compound; system; functional; remark; thermochemical threshold energy at 0 K [eV]
gas-phase dissociative electron attachment e⁻ + SiMe4 → SiMe3⁻ + CH3; -; CCSD(T)//ωB97X-D3(BJ); not checked against measurements; 3.02
dissociative (e,2e) ionization of gas-phase Sb(CF3) to CF3⁺ and neutral Sb; -; ωB97M-V//ωB97X-D3(BJ); not checked against measurements; 11.04
reaction NbF2Cl3(g) + e⁻ → NbFCl3⁻(g) + F(g); -; ωB97M-V//ωB97X-D3(BJ); not checked against measurements; 2.23
the gas-phase dissociative ionization e⁻ + SeH(OEt) → SeH⁺ + OEt + 2 e⁻; -; CCSD(T)//ωB97X-D3(BJ); "not checked against measurements; a structure keeps a stray imaginary mode"; 11.95
electron-induced heterolytic cleavage TaO2(OH) → TaO(OH)⁺ + O⁻ in the gas phase; -; PBE0-D3(BJ)//ωB97X-D3(BJ); not checked against measurements; 12.70
electron attachment to an isolated Ga(OH)2 molecule with dissociation into neutral Ga(OH) and the OH⁻ anion; -; r2SCAN-D4//ωB97X-D3(BJ); not checked against measurements; 0.66
gas-phase dissociative ionization e⁻ + MoMeCl4 → MoMeCl3 + Cl⁺ + 2 e⁻; -; CCSD(T)//ωB97X-D3(BJ); "not checked against measurements; some of this molecule's thresholds have a large triples correction"; 15.04
gas-phase ion-pair formation e⁻ + Zn(EtCp) → Zn⁺ + EtCp⁻ + e⁻; -; r2SCAN-D4//ωB97X-D3(BJ); not checked against measurements; 8.51
electron-impact polar dissociation of LaS gas to S⁻ + La⁺; -; PBE0-D3(BJ)//ωB97X-D3(BJ); "not checked against measurements; an atom's spin-orbit lowering may be too small"; 9.20
ionizing collision of an electron with a free SiOBr2 molecule producing SiBr2 + O⁺ + 2e; -; PBE0-D3(BJ)//ωB97X-D3(BJ); not checked against measurements; 19.14
reaction VH2(g) + e⁻ → VH⁻(g) + H(g); -; ωB97M-V//ωB97X-D3(BJ); not checked against measurements; 1.98
the gas-phase dissociative electron attachment e⁻ + B(SiH3)2 → B(SiH3)⁻ + SiH3; -; r2SCAN-D4//ωB97X-D3(BJ); not checked against measurements; 2.23
Mo(OAc)2 + rearranged OAc⁺ + 2e⁻ channel in the electron ionization of gas-phase Mo(OAc)3; -; PBE0-D3(BJ)//ωB97X-D3(BJ); not checked against measurements; 11.84
SH(g) + e⁻ → S(g) + H⁻(g); -; B2GP-PLYP-D3(BJ)//ωB97X-D3(BJ); not checked against measurements; 3.02
gas-phase electron-impact dissociative ionization Pt(OH)2 + e⁻ → OH⁺ + Pt(OH) + 2e⁻; -; CCSD(T)//ωB97X-D3(BJ); "not checked against measurements; a ground state's spin is unsure"; 16.37
dissociative ionization of gaseous AlCl2(OCH2CF3) by electron impact to give rearranged AlCl(OCH2CF3)⁺, neutral Cl and 2 outgoing electrons; -; PBE0-D3(BJ)//ωB97X-D3(BJ); not checked against measurements; 11.71
gas-phase ion-pair formation e⁻ + AlMe2(NCO) → AlMe(NCO)⁺ + CH3⁻ + e⁻; -; ωB97M-V//ωB97X-D3(BJ); not checked against measurements; 10.31
electron attachment to an isolated GeCl3(NH2) molecule with dissociation into neutral GeCl3 and the NH2⁻ anion; -; ωB97M-V//ωB97X-D3(BJ); not checked against measurements; 2.87
reaction HNSi(g) + e⁻ → SiN(g) + H⁻(g); parent molecule: iminosilylene; r2SCAN-D4//ωB97X-D3(BJ); not checked against measurements; 4.53
fragmentation of a free TeO molecule into the Te⁻ anion and atomic oxygen upon electron capture; -; CCSD(T)//ωB97X-D3(BJ); not checked against measurements; 1.81
reaction MoOClI(g) + e⁻ → MoOI(g) + Cl⁻(g); -; B2GP-PLYP-D3(BJ)//ωB97X-D3(BJ); not checked against measurements; 1.00
gas-phase dissociative electron attachment e⁻ + TaF5(OMe2) → TaF4(OMe2) + F⁻; -; B2GP-PLYP-D3(BJ)//ωB97X-D3(BJ); not checked against measurements; 3.01
the gas-phase dissociative ionization e⁻ + AlBr3 → AlBr2⁺ + Br + 2 e⁻; -; r2SCAN-D4//ωB97X-D3(BJ); not checked against measurements; 11.81
the gas-phase dissociative electron attachment e⁻ + OMCTS → C8H23O4Si4 (SMILES [CH2][Si]1(C)O[Si](C)(C)O[Si](C)(C)O[Si](C)(C)O1) + H⁻; parent molecule: octamethylcyclotetrasiloxane; ωB97M-V//ωB97X-D3(BJ); not checked against measurements; 3.58